Calculated properties

HSE06 ΔSCF on r2SCAN+rVV10 geometries gives an O atom (bonded to C, and to Zr of the surface) of intact adsorbed acetone on hydroxylated monoclinic ZrO2(-111), with 4.5 bridging OH per nm² (coverage 0.75 per nm²) (remark: not checked against measurements; a bond of the surface opens) a core-level O 1s binding-energy shift (relative to O bonded to C in gaseous acetone) of -2.57 eV.
PBEsol ΔSCF on r2SCAN+rVV10 geometries predicts that a surface Cu atom (bonded to 9 Cu, and to C and Co of the adsorbate; 0.1 Å above the adsorbate-free surface's top heavy atom) beside the adsorbed product of the step CoCp(CO)2 → Co(C5H5)(CO)* + CO* on clean Cu(111) surface (adsorption density 1.14 nm⁻²) (remark: its lab check passed, but had no case like this; not fully relaxed in its magnetic state; the product may have lower forms) has a Cu 2p3/2 BE (vs. E_F, one-point calibration to experiment) of 932.97 eV and a ΔBE(Cu 2p3/2) vs. the substrate peak of 0.16 eV.
r²SCAN gives GaAlAs2 (space group P-4m2) with 12.5% of the Ga atoms replaced by Mg (1.4×10²¹ cm⁻³) (periodically doped ordered alloy, neutral impurities, r2SCAN cell parameters from before doping) (remark: the same calculation in HSE06 missed its lab check) a SOC-induced change in optical effective mass (undoped host, rigid bands, same hole concentration) of 19 %.
HSE06 on r2SCAN geometries gives an O atom (bonded to 1 In and 3 Zn; 3.15 Å from the defect) at an O vacancy (charge 0; the missing O was bonded to 5 Zn; nearest metals Zn at 1.7 Å, Zn at 1.8 Å, Zn at 2.0 Å, Zn at 2.1 Å and Zn at 2.5 Å) in amorphous InZnO_x (In/Zn = 1/2) (remark: such values missed their lab check; a learned potential made the glass; it may ionize in a larger cell) a ¹⁷O NMR quadrupolar coupling parameter C_Q of 2.81 MHz.
RPBE//rev-vdW-DF2 gives the CHNH* → CNH* + H* step on a θ-CuAl2(101) slab with mixed Al/Cu termination (remark: not checked against measurements) a reaction energy with each species adsorbed separately of 0.70 eV.
ωB97X-D3(BJ) predicts that gaseous CrO2(NEtMe)2⁺ (doublet, cation of: bis(ethylmethylamido)dioxochromium) has a Cr Hirshfeld charge of 0.72 e, a Hirshfeld charge per O atom of -0.28 e, a Hirshfeld charge on each ethylmethylamido ligand of 0.42 e, a Hirshfeld N_α − N_β for the Cr atom of -0.61, a Hirshfeld atomic spin population of each O of 0.04 and a Hirshfeld spin population on each ethylmethylamido ligand of 0.77.
r2SCAN+rVV10 predicts that the reaction O-AlH2(NEtMe2)* + NH3 → O-AlH(NH2)(NEtMe2)* + H2 (co-reactant's ligand exchange; following O-H* + AlH3(NEtMe2) → O-AlH2(NEtMe2)* + H2; the grafted Al is bonded to one O of the surface) on α-cristobalite SiO2(101) with 4.9 single silanols per nm² (1.63 nm² cell) has a saddle-point distance R(Al···N) of the bond formed in the reaction of 1.98 Å, a saddle-point distance R(H···O) of the bond formed in the reaction of 1.86 Å, a hydrogen-hydrogen distance at the transition state for the bond the reaction forms of 0.84 Å, a TS bond length of the scissile N-H bond of 1.04 Å, a TS bond length of the scissile O-H bond of 1.52 Å and a TS bond length of the scissile Al-H bond of 1.92 Å.
ωB97X-D3(BJ) gives gaseous triplet CuH(SiH3)(acac) (acac: acetylacetonate) (remark: a species has a lower, rearranged form; a species is a high-lying triplet, not what would really form) a μ of 3.54 D.
transition-state theory on RPBE//r2SCAN+rVV10 gives the reaction SiH3* → SiH2* + H* (decomposition of an adsorbed fragment; the group's H moves to a surface Si atom that is three or more bonds from its site, and its Si atom bonds to a surface Si atom that is two bonds from its site) at the two atoms of one dimer (Si-SiH3 and Si-H) on otherwise clean silicon (001)-(2×1) surface (2.36 nm² simulation cell) (remark: r2SCAN+rVV10 missed its lab check on barriers; a bare dimer is flat rather than buckled in some state; a spin crossing wasn't calculated) a log₁₀ of the first-order rate constant for barrier crossing at 400 °C, in s⁻¹ of 4.5, a log₁₀ of the first-order rate constant for barrier crossing at 600 °C, in s⁻¹ of 6.3 and a log₁₀ of the first-order rate constant for barrier crossing at 800 °C, in s⁻¹ of 7.5.
HSE06 on r2SCAN geometries predicts that an In atom (bonded to 5 O and 1 H; to 5 O without the defect; 2.07 Å from the defect) at interstitial H (charge -1; as H on metal; nearest metals Ga at 1.7 Å, In at 2.1 Å, Zn at 3.5 Å, Ga at 3.6 Å and Ga at 3.8 Å) in amorphous multicomponent oxide with In, Ga and Zn cations in a mole ratio of 1:2:1 (remark: such values missed their lab check, which had only other elements; a learned potential made the glass; usually not the lowest form at this charge; includes a lasting rearrangement of the glass) has a ¹¹⁵In quadrupolar coupling constant C_Q of 416 MHz.
harmonic transition-state theory on r2SCAN+rVV10//rev-vdW-DF2 gives the reaction Al(N(CH3)2)3* → Al(N(CH3)2)2* + N(CH3)2* on Al/Ni-terminated NiAl(110) precovered with 3.0 (EtCp) per nm² (periodic surface cell of 1.64 square nanometres) (remark: the same calculation in rev-vdW-DF2 missed its lab check on clean surfaces' barriers; the layer rearranges into a higher form than its reference, and a lower one may exist; may be too fast, as any rise to the separated fragments isn't counted) a log10(s_r) at 300 °C, with s_r the reactive sticking coefficient without blocking by the layer of -17.5.
r2SCAN+rVV10//rev-vdW-DF2 predicts that CH3NHCH2* dissociation to CH3NHCH* + H* on the CoSi2(110) surface exposing both Co and Si (remark: the same calculation in rev-vdW-DF2 missed its lab check; the barrier may be too low, as DFT didn't follow the whole path) has an intrinsic activation energy of the surface step, from the adsorbed reactant of 1.12 eV.